r²SCAN predicts that the (100) As2 In3 P1 surface (I-4m2, no. 119) (t_film = 6.4 Å) has an average nearest-neighbor distance of 2.592 Å, a distance between the top and bottom atomic planes of the slab of 4.821 Å and a smallest interatomic separation of 2.538 Å.